Computed values

[WC] CrO (space group P42/mmc), -2.4% biaxial strain in the (001) plane: total magnetic moment per atom = 0.0 μB/atom
[mBJ] perovskite TiCdO3 (space group Pnma), +1.6% [001] uniaxial strain: median optical excitation energy = 6.114 eV
[DFT-PBEsol] NiTi (space group P-3), +0.5% uniaxial strain along [0001]: density of electronic states g(E) within roughly 0.4 eV on either side of the Fermi level = 1.181 states/eV per atom, strain energy = 0.107 meV per atom, longitudinal stress in uniaxial tension (+) or compression (−) = 0.485 GPa
[DFT-r2SCAN] monoclinic NiPtRu4 (space group Cm), ordered Cm structure with 50% unlike-atom pairs: computed Eg = 0.0 eV
[DFT-PBEsol] tetragonal Ni2USi2 (space group I4/mmm): total magnetic moment per atom = 0.0 μB/atom
[AM05] monoclinic AlInPAs (space group Cm): computed Eg = 1.1 eV
[BEEF-vdW] trigonal Sn2Ni3Co (space group P-3m1): density of electronic states g(E) within roughly 0.2 eV on either side of the Fermi level = 0.682 states/eV per atom
[DFT (LDA)] orthorhombic Mo4WNb2 (space group Fmm2), at 4 GPa: density of electronic states g(E) within roughly 0.2 eV on either side of the Fermi level = 0.552 states/eV per atom
[B1WC] rhombohedral CaPS3 (space group R-3), +4.5% [1-100] uniaxial strain: computed direct gap Eg,dir = 3.848 eV
[DFT (LDA)] monoclinic InPd (space group C2/m): computed Eg = 0.0 eV [measured: InPd (B2, Pm-3m): band gap = 0 eV (a metal, no gap)]
[DFT-PBEsol] trigonal Cd4S3Se (space group P3m1): unit-cell parameter a = 4.175 Å, cell parameter along the c axis = 13.61 Å, density ρ = 5.048 g/cm³, average nearest-neighbor distance = 2.542 Å
[DFT-r2SCAN] monoclinic CoZr2Ge (space group P2_1/m), under biaxial strain of +1% in the (010) plane, other dimensions fixed: density of electronic states g(E) within roughly 0.2 eV on either side of the Fermi level = 0.921 states/eV per atom, strain energy = 3.084 meV per atom, mean biaxial stress (tension positive) = 2.815 GPa